Computed values

1. PZT 50/50 (Pb2ZrTiO6) (space group Pmm2), +1% axial strain in the [001] direction: PBE energy relative to the unstrained cell -0.020 meV/atom, uniaxial stress, positive in tension 0.162 GPa